Calculated properties

formula  symmetry  case  method  result
Pd5AuAl3  P63/mcm  -  r2SCAN  field gradient Vzz (Al) 2.45 ×10²¹ V/m²; field gradient's asymmetry (Al) 0.29; quadrupole coupling size (Al) 8.69 MHz; highest NQR line (Al) 2.56 MHz
AlCa2Rh4Si3  P-4m2  -  r2SCAN  mean Bader charge (Ca) 1.42 e; mean Bader charge (Rh) -1.50 e; mean Bader charge (Al) 1.83 e; mean Bader charge (Si) 0.45 e
InSc2Te4  Cmcm  -  r²SCAN+rVV10  bulk modulus 48 GPa
NpPu2Rb3Se6  C2/m  237Np nuclear gamma resonance (NGR) spectrum  r²SCAN+rVV10  isomer shift against NpAl2 (Np) 23 mm/s